We ran the study of adsorption in HSE06+D4 (starting from r2SCAN's structures) on the tetragonal lanthanum nickel arsenide LaNi2As2(112) surface (No. 129) and found that its energy of adsorption of COOH from the D4-corrected HSE06 hybrid functional is -1.97 eV, its HSE06+D4 adsorption energy difference (COOH minus HCOO) is 0.69 eV and its energy of adsorption of HCOO from the D4-corrected HSE06 hybrid functional is -2.66 eV.

We ran the study of adsorption in HSE06+D4 (starting from r2SCAN's structures) on the (001) surface of TaNiP2 (Pnma) and found that its energy of adsorption of COOH from the D4-corrected HSE06 hybrid functional is -1.21 eV, its HSE06+D4 adsorption energy difference (COOH minus HCOO) is 0.27 eV and its energy of adsorption of HCOO from the D4-corrected HSE06 hybrid functional is -1.48 eV.